Calculated properties

compound	space group	method	result
InTcI6	C2/m	r²SCAN+rVV10	average electron effective mass 2.50 mₑ
CaPt3Sn2	P6/mmm	r2SCAN	minimum Pt–Sn interatomic distance 2.71 Å; minimum Ca–Sn interatomic distance 3.33 Å
2H-CrSe₂	-	r²SCAN+rVV10	pressure coefficient of the band gap dE_g/dP -93.6 meV/GPa; theoretical volumetric deformation potential of the energy gap 2.93 eV; theoretical dE_g^dir/d ln V -0.28 eV; fractional change in magnetic moment per fractional change in volume 0.55; K 31.3 GPa
AlMn₂O₉Sr₃	P3̄m1, trigonal	r²SCAN+U	electron occupation of the 3d subshell per manganese atom 4.8; mean energy of the filled manganese 3d states measured from the Fermi level -4.05 eV; electron occupation of the 3p subshell per aluminum atom 0.6; mean energy of the filled aluminum 3p states measured from the Fermi level -4.16 eV; electron occupation of the 2p subshell per oxygen atom 5.1; mean energy of the filled oxygen 2p states measured from the Fermi level -2.33 eV